First-principles data

Formula  Space group  System  Functional  Result
orthorhombic KMo2OF5  I222, orthorhombic  -  r2SCAN meta-GGA  formation energy per atom -2.47 eV per atom
Sr2SnWO6  P21  no spin  r2SCAN+U  calculated smallest direct gap 2.19 eV